We ran DFT-HSE06 on orthorhombic Ba3SnP4 (Pnma) and found that its calculated minimum direct energy gap is 1.20 eV, its calculated band gap in the presence of spin-orbit coupling is 1.09 eV and its calculated Eg^dir (with SOC) is 1.20 eV.

We ran r2SCAN+U+rVV10 on triclinic NaHg2MnCl8 (P-1) and found that its calculated minimum direct energy gap is 1.07 eV and its calculated band gap in the presence of spin-orbit coupling is 0.84 eV.

We ran DFT-r2SCAN on monoclinic MgTa2Ir3Sb3 (Cc) and found that its calculated minimum direct energy gap is 1.10 eV and its calculated band gap in the presence of spin-orbit coupling is 0.98 eV.

When monoclinic C6H3ClN2O4 (P21/c) is calculated with r2SCAN+rVV10, the calculated minimum direct energy gap is 2.58 eV.

We ran DFT-HSE06 on orthorhombic FrNiAlF6 (Imma) and found that its calculated minimum direct energy gap is 6.40 eV and its calculated band gap in the presence of spin-orbit coupling is 6.33 eV.

When orthorhombic K2LiGaAs2 (Cmce) is calculated with DFT-HSE06, the calculated minimum direct energy gap is 1.58 eV and the calculated band gap in the presence of spin-orbit coupling is 1.50 eV.

We ran DFT-HSE06 on rhombohedral Zr2Ru3Sb2 (R3m) and found that its calculated minimum direct energy gap is 1.34 eV, its calculated band gap in the presence of spin-orbit coupling is 1.15 eV and its calculated Eg^dir (with SOC) is 1.29 eV.

When triclinic C16H15N2O3P (P-1) is calculated with r2SCAN+rVV10, the calculated minimum direct energy gap is 2.89 eV.

We ran DFT-HSE06 on monoclinic CaMnGe2O7 (C2) and found that its calculated minimum direct energy gap is 2.86 eV.

We ran r2SCAN+U on BaCoNpO6 (P312) and found that its calculated minimum direct energy gap is 1.12 eV, its calculated band gap in the presence of spin-orbit coupling is 0.82 eV and its calculated Eg^dir (with SOC) is 0.82 eV.

When monoclinic RbZnPS4 (P21/m) is calculated with DFT-HSE06, the calculated minimum direct energy gap is 3.32 eV and the calculated band gap in the presence of spin-orbit coupling is 3.21 eV.

When monoclinic K2PbS2 (P21/c) is calculated with r2SCAN+rVV10, the calculated minimum direct energy gap is 1.69 eV and the calculated band gap in the presence of spin-orbit coupling is 1.55 eV.

When trigonal K6Tl3Cl14 (P3) is calculated with DFT-HSE06, the calculated minimum direct energy gap is 1.14 eV and the calculated band gap in the presence of spin-orbit coupling is 1.08 eV.

When AgPu(PO4)2 (P-1) is calculated with DFT-HSE06, the calculated minimum direct energy gap is 2.36 eV.

When 8-MnP4 (C2/c) is calculated with DFT-r2SCAN, the calculated minimum direct energy gap is 0.72 eV. Experiment gives it a band gap of 0.28 eV (monoclinic 8-layer (8L), single crystal, thermal gap, twice the resistivity activation energy, resistivity vs temperature).

We ran DFT-HSE06 on ZnNiF5 (P21/c) and found that its calculated minimum direct energy gap is 3.20 eV.